GaF3(01-12) + 1 GaF3 unit, reaction Ga* + 3 F* + 2 Ga(NMe2)3(g) → 3 GaF(NMe2)2(g) at the added Ga atom (originally bonded to 6 F), 2.01 nm² cell
functional: ωB97M-V//r²SCAN+rVV10
remark: r2SCAN+rVV10 missed its lab check on which materials etch
overall reaction energy per atom removed: 2.12 eV

bulk SnF4 (I4/mmm), etch reaction SnF4(s) + 2 Htfac(g) → SnF2(tfac)2(g) + 2 HF(g) (tfac = trifluoroacetylacetonate)
functional: ωB97M-V//r²SCAN+rVV10
remark: only r2SCAN+rVV10 has a lab check's verdict
overall reaction energy per atom removed: 1.00 eV

Mo bulk (Im-3m), etch reaction Mo(s) + 2 CO(g) → Mo(CO)2(g)
functional: r²SCAN+rVV10
remark: not checked against measurements
overall reaction energy per atom removed: 3.14 eV

periodic bulk crystal of NiF2 (P42/mnm), etch reaction NiF2(s) + 2 NH3(g) → NiF2(NH3)2(g)
functional: rev-vdW-DF2//r²SCAN+rVV10
remark: only r2SCAN+rVV10 has a lab check's verdict; a structure isn't fully relaxed; another spin state is close in energy
overall reaction energy per atom removed: -0.12 eV

periodic bulk crystal of CuCl2 (C2/m), etch reaction CuCl2(s) + CH3SH(g) → CuCl(SCH3)(g) + HCl(g)
functional: RPBE//r²SCAN+rVV10
remark: only r2SCAN+rVV10 has a lab check's verdict
overall reaction energy per atom removed: 0.30 eV

fluorinated rutile SnO2(110), with 9.3 F per nm², reaction Sn* + 4 F* + NH3(g) → Sn vacancy + SnF4(NH3)(g) at a top Sn atom (originally bonded to 5 O and 1 F), 1.29 nm² cell
functional: rev-vdW-DF2//r²SCAN+rVV10
remark: not checked against measurements; sensitive to the slab's thickness
overall reaction energy per atom removed: 3.48 eV

periodic bulk crystal of MgCl2 (R-3m), etch reaction MgCl2(s) + CH3SH(g) → MgCl(SCH3)(g) + HCl(g)
functional: RPBE//r²SCAN+rVV10
remark: only r2SCAN+rVV10 has a lab check's verdict
overall reaction energy per atom removed: 2.36 eV